{"formula": "Mg₂Pt₄Ga₃", "sg": "Cmce, orthorhombic", "xc": "r²SCAN", "mean Bader basin volume (Mg) [Å³]": 6.2, "mean Bader basin volume (Pt) [Å³]": 24.6, "mean Bader basin volume (Ga) [Å³]": 12.6}
{"formula": "Rb₂MgPd₂O₆", "sg": "C2/m, monoclinic", "xc": "r2SCAN shifted to the HSE06 gap", "refractive index at 589 nm (perpendicular to the ab plane)": 2.11, "refractive index at 589 nm (along a)": 2.49, "refractive index at 589 nm (along b)": 2.49}